Compound, Case, Functional, Remark, Result
reaction Ti(N(CH3)2)2* → Ti(CH3NCH2)(N(CH3)2)* + H* on Si-terminated C54-TiSi2(111), -, optB88-vdW//rev-vdW-DF2, "the same calculation in rev-vdW-DF2 missed its lab check; the barrier may be too low, as DFT didn't follow the whole path", activation barrier relative to the adsorbed reactant 0.96 eV
the reaction CCHCHCHC* → CCHCHCC* + H* on Ru(10-15), -, rev-vdW-DF2, this method missed its lab check, activation barrier relative to the adsorbed reactant 0.88 eV
"loss of one F atom from adsorbed IrF6 to the Ir(211) surface, leaving IrF5* and F*", -, r²SCAN+rVV10//rev-vdW-DF2, the same calculation in rev-vdW-DF2 missed its lab check; the top lies below the separated reactants or products, activation barrier relative to the adsorbed reactant -0.03 eV; transition-state energy relative to the gas-phase reactant -3.50 eV
step with initial state cyclo[C(CH3)(O)CHCHCHCH]* and final state CH3C(O)CHCHCHCH* on Rh (211), -, r²SCAN+rVV10//rev-vdW-DF2, the same calculation in rev-vdW-DF2 missed its lab check; the slab's lower magnetic state isn't used, activation barrier relative to the adsorbed reactant 0.77 eV
"loss of one F atom from adsorbed SiF2(CH3)2 to the Mo(110) surface, leaving SiF(CH3)2* and F*", -, rev-vdW-DF2, this method missed its lab check, activation barrier relative to the adsorbed reactant 0.52 eV; transition-state energy relative to the gas-phase reactant 0.07 eV
surface dissociation step CH2C(N)N* + * → CH2CN* + N* on Ni/Si-terminated NiSi(111), -, RPBE//rev-vdW-DF2, -, activation barrier relative to the adsorbed reactant 1.30 eV
"loss of one Cl atom from adsorbed SiH2Cl to the Cu(111) surface, leaving SiH2* and Cl*", -, optB88-vdW//rev-vdW-DF2, the same calculation in rev-vdW-DF2 missed its lab check, activation barrier relative to the adsorbed reactant 0.35 eV
Al–amidinate bond cleavage in Al(N(CH3)2)(Me-amd)* yielding Al(N(CH3)2)* + Me-amd* on CoAl(110) with Al/Co termination, "Me-amd: N,N'-dimethylacetamidinate", rev-vdW-DF2, this method missed its lab check, activation barrier relative to the adsorbed reactant 0.59 eV
"cleavage of fluorine from surface-bound SiF2, with SiF and F both staying adsorbed, on NbSi2(10-12) terminated by silicon", -, rev-vdW-DF2, this method missed its lab check, activation barrier relative to the adsorbed reactant 0.44 eV; transition-state energy relative to the gas-phase reactant -1.36 eV
"cleavage of fluorine from surface-bound TiF3, with TiF2 and F both staying adsorbed, on Al3Ti(110) terminated by aluminum", -, rev-vdW-DF2, this method missed its lab check, activation barrier relative to the adsorbed reactant 0.66 eV
"cleavage of hydrogen from surface-bound SiHCl, with SiCl and H both staying adsorbed, on CoSi2(111) terminated by silicon", -, r²SCAN+rVV10//rev-vdW-DF2, the same calculation in rev-vdW-DF2 missed its lab check, activation barrier relative to the adsorbed reactant 0.92 eV
splitting of chemisorbed CH3C into adsorbed CH2C and a hydrogen adatom on Si-terminated MoSi2(112) with the tetragonal structure, -, rev-vdW-DF2, this method missed its lab check, activation barrier relative to the adsorbed reactant 1.30 eV
the reaction CH3C(O)CHCCH2* → CH3C(CH)O* + CH2C* on Si-terminated NiSi2(111), -, rev-vdW-DF2, this method missed its lab check, activation barrier relative to the adsorbed reactant 1.43 eV; transition-state energy relative to the gas-phase reactant -1.38 eV